Computed values

When Gd3InC (Pm-3m) is calculated with GGA-PBE, the formation enthalpy is -0.49 eV atom⁻¹.

When Ge₄WSnO₈ (P2/m) is calculated with GGA-PBEsol, the density is 6.299 g/cm3, the mean distance to the closest neighbouring atom is 1.963 Å, the lattice parameter a is 7.039 Å, the cell length b is 2.990 Å, the c lattice constant is 9.034 Å and the β (conventional cell) is 90.49 degrees.

We ran PET-OMAD-S (machine-learned potential) on TaVS5 (Pm) and found that its atomic volume is 20.9 A^3/atom.

We ran MACE-MPA-0+D3(BJ) (machine-learned potential) on AlGaIn₃Sb₅ (R3m) and found that its formation enthalpy is -0.05 eV atom⁻¹.